DFT results

Within r²SCAN+rVV10, Cs15KTa8I48 in F-43m is found to have a shear modulus of 6 GPa and a Young's modulus of 17 GPa.

Within r²SCAN+rVV10, TlSbP2S6 in P21 is found to have a magnetic moment of 0.00 μB/atom.

Within the study of a defect (r²SCAN, against HSE06's band edges, with one trapped carrier's self-interaction removed), the Li_i defect in langasite-type La3Ga5HfO14 is found to have a defect's formation energy in mid-gap, under the growth that favours it of 0.93 eV and an interstitial's formation energy in mid-gap, from its element of -1.42 eV.

Within r²SCAN+rVV10, CdZnSn2As4 in I-4 is found to have a shear modulus of 30 GPa and a Young's modulus of 77 GPa.

MgZn4S5 in Cmc21 was studied in r2SCAN meta-GGA, where its density equals 3.67 g/cm³, its energy above competing phases equals 12 meV/atom and its cohesive energy equals 3.33 eV/atom.

CaV4O8 in C2/m (element: O, face: (0 0 1)) was studied in r²SCAN+U, where its energy of a vacancy of O in a face equals 4.30 eV.

Within r2SCAN meta-GGA, LaYNi10 in Pmmm is found to have a density of 8.28 g/cm³, an energy above competing phases of 2 meV/atom, a cohesive energy of 4.81 eV/atom and a states at Fermi level of 0.70 per eV per atom.

Within r2SCAN meta-GGA, BeGa2S4 in I-4 is found to have an electronic permittivity by r2SCAN of 5.49.

Within r2SCAN meta-GGA, ThB12 in Fm-3m is found to have an elongation of the equilibrium shape of 1, a flatness of the equilibrium shape of 1, a mean surface energy of the equilibrium shape of 2.72 J/m², a formation energy of a 5 nm particle of -0.083 eV per atom and a sphericity of the equilibrium shape of 0.99.

AgIn2SbTe2 in I-4m2 was studied in r²SCAN+rVV10, where its formation energy equals -0.28 eV/atom.

Within r²SCAN+rVV10, Mg2SeS in P3m1 is found to have a magnetic moment of 0.00 μB/atom.

Within r²SCAN+rVV10, melilite-type Ba2ZnGe2OS6 is found to have a formation energy of -1.48 eV/atom.